Calculated properties

Task: estimate the DFT-r2SCAN result for the orthorhombic Ti2CN(001) surface in #59 (12.0 Å film).
Answer: electronic density of states near the Fermi level (within about 0.2 eV) 0.279 states/eV per atom

Q: What does DFT-r2SCAN give for the cubic potassium metal(111) surface in #229 (12.1 Å film)?
A: The electronic density of states near the Fermi level (within about 0.2 eV) is 0.724 states/eV per atom.

Q: What does DFT-r2SCAN give for the tetragonal AlCu(101) surface in #123 (10.7 Å film)?
A: The electronic density of states near the Fermi level (within about 0.2 eV) is 0.215 states/eV per atom.

Task: estimate the DFT-PBEsol result for the rhombohedral NaMoO2(11-20) surface in #166 (8.5 Å film).
Answer: electronic density of states near the Fermi level (within about 0.2 eV) 0.367 states/eV per atom

Task: estimate the DFT-PBE result for the monoclinic PdNiSi2(001) surface in #4 (9.3 Å film).
Answer: electronic density of states near the Fermi level (within about 0.2 eV) 0.439 states/eV per atom

Task: estimate the DFT-r2SCAN result for the (11-20) surface of HfZrNbN3 in P3m1 (4.8 Å film).
Answer: electronic density of states near the Fermi level (within about 0.2 eV) 0.462 states/eV per atom

Q: What does rSCAN give for a 2D sheet of trigonal TaPbPCl in #156 (2 layers)?
A: The electronic density of states near the Fermi level (within about 0.2 eV) is 0.331 states/eV per atom.

Task: estimate the DFT-r2SCAN result for a 2D sheet of monoclinic HfPtSe2Te2 in #6 (1 layer).
Answer: electronic density of states near the Fermi level (within about 0.2 eV) 0.193 states/eV per atom

Task: estimate the DFT-PBE result for the orthorhombic ordered PtGe0.5Si0.5(100) surface in #51 (7.5 Å film).
Answer: electronic density of states near the Fermi level (within about 0.2 eV) 0.289 states/eV per atom

Task: estimate the DFT-r2SCAN result for the (100) surface of LaScGe in I4/mmm (6.5 Å film).
Answer: electronic density of states near the Fermi level (within about 0.2 eV) 1.531 states/eV per atom

Task: estimate the r2SCAN+rVV10 result for the hexagonal RuPt(11-20) surface in #187 (9.6 Å film) (remark: doubtful).
Answer: electronic density of states near the Fermi level (within about 0.2 eV) 1.435 states/eV per atom

Task: estimate the DFT-r2SCAN result for the hexagonal ThRh2(10-10) surface in #194 (12.1 Å film).
Answer: electronic density of states near the Fermi level (within about 0.2 eV) 0.581 states/eV per atom

Task: estimate the DFT-PBEsol result for a (110) film of CdSe (about 8 Å thick).
Answer: electronic density of states near the Fermi level (within about 0.2 eV) 0.078 states/eV per atom

Q: What does DFT-r2SCAN give for the hexagonal Pd6GeSi2(10-10) surface in #189 (11.3 Å film)?
A: The electronic density of states near the Fermi level (within about 0.2 eV) is 0.253 states/eV per atom.

Q: What does DFT-PBE give for the (001) surface of alpha-MoSi2 in I4/mmm (15.6 Å film)?
A: The electronic density of states near the Fermi level (within about 0.2 eV) is 0.227 states/eV per atom.

Q: What does DFT (LDA) give for the (110) surface of ScGaAl2P4 in P4/mmm (7.7 Å film) (remark: doubtful)?
A: The electronic density of states near the Fermi level (within about 0.2 eV) is 0.310 states/eV per atom.

Task: estimate the DFT-PBEsol result for the orthorhombic Ti3MoN2(100) surface in #44 (6.2 Å film).
Answer: electronic density of states near the Fermi level (within about 0.2 eV) 0.786 states/eV per atom

Q: What does r2SCAN+SOC give for monoclinic TaSnS2Se2 in #6?
A: The electronic density of states near the Fermi level (within about 0.2 eV) is 0.399 states/eV per atom.

Q: What does DFT-r2SCAN give for the (11-20) surface of HfMoCN in P3m1 (8.9 Å film)?
A: The electronic density of states near the Fermi level (within about 0.2 eV) is 0.545 states/eV per atom.

Task: estimate the RPBE result for the monoclinic AuCuAl2(100) surface in #11 (12.4 Å film) (remark: doubtful: the k-mesh, or the interpolation on it, may be too coarse).
Answer: electronic density of states near the Fermi level (within about 0.2 eV) 0.249 states/eV per atom

Q: What does WC give for a slab model of the (0001) surface of Au2Ag (about 14 Å thick ({111} on the underlying cubic axes), with Pd for the outermost Au)?
A: The electronic density of states near the Fermi level (within about 0.2 eV) is 0.458 states/eV per atom.

Q: What does DFT (LDA) give for the orthorhombic CoCuSi2(100) surface in #31 (5.1 Å film)?
A: The electronic density of states near the Fermi level (within about 0.2 eV) is 0.461 states/eV per atom.

Q: What does DFT-PBEsol give for a slab model of the (100) surface of titanium monosilicide (about 11 Å thick) (remark: doubtful)?
A: The electronic density of states near the Fermi level (within about 0.2 eV) is 0.638 states/eV per atom.

Task: estimate the DFT-PBEsol result for rhombohedral TaAl in #166.
Answer: electronic density of states near the Fermi level (within about 0.2 eV) 0.649 states/eV per atom and Fermi-surface average of vF 4.728 10⁵ m/s

Task: estimate the DFT-PBEsol result for tetragonal LuOs2Si2 in #139.
Answer: electronic density of states near the Fermi level (within about 0.2 eV) 0.579 states/eV per atom

Task: estimate the DFT-PBEsol result for the cubic CuRu3(111) surface in #221 (6.5 Å film).
Answer: electronic density of states near the Fermi level (within about 0.2 eV) 1.454 states/eV per atom, DOS spin polarization near EF 5.14 % and largest local magnetic moment (spin contribution) 0.421 μ_B

Q: What does DFT-PBE give for a (001) film of WMo (about 9 Å thick ({110} on the underlying cubic axes), with Ta for the outermost Mo)?
A: The electronic density of states near the Fermi level (within about 0.2 eV) is 0.730 states/eV per atom.

Task: estimate the DFT-PBE result for a slab model of the (110) surface of AuIn2 (about 9 Å thick).
Answer: electronic density of states near the Fermi level (within about 0.2 eV) 0.398 states/eV per atom

Q: What does rev-vdW-DF2 give for the orthorhombic IrPtSi2(010) surface in #26 (18.1 Å film)?
A: The electronic density of states near the Fermi level (within about 0.2 eV) is 0.175 states/eV per atom.

Q: What does DFT-PBE give for the (100) surface of Pt2CuAl6 in I4/mmm (8.3 Å film)?
A: The electronic density of states near the Fermi level (within about 0.2 eV) is 0.453 states/eV per atom.

Task: estimate the DFT-PBE result for the B2 CoGa(110) surface in #221 (8.2 Å film).
Answer: electronic density of states near the Fermi level (within about 0.2 eV) 0.810 states/eV per atom

Q: What does DFT-PBE give for rhombohedral Ni3Cu3Al2 in #166?
A: The electronic density of states near the Fermi level (within about 0.2 eV) is 0.522 states/eV per atom.